First-principles data

The etch step (*O)SiF3 + HF(g) + NH3(g) → *OH + NH3(g) + SiF4(g) (HF breaking the last Si-O back bond, with NH3 as the proton's relay) on α-cristobalite SiO₂(101) surface with 4.9 single silanols/nm² (1.63 nm² supercell) was studied in transition-state theory on HSE06-D3(BJ)//r2SCAN+rVV10 with a CCSD(T) cluster correction (remark: r2SCAN+rVV10 missed its lab check on barriers; a barrierless path may exist; a higher saddle may lie on the way; a lower path may exist; a proton is already shared or passed in the adsorbed state; the products lie above the transition state; the saddle covers only a later part of the step), where its log₁₀ of the surface reaction rate constant k (s⁻¹) from the adsorbed state at 25 °C equals 2.8, its log₁₀ of the surface reaction rate constant k (s⁻¹) from the adsorbed state at 250 °C equals 7.5 and its log₁₀ of the surface reaction rate constant k (s⁻¹) from the adsorbed state at 600 °C equals 10.1.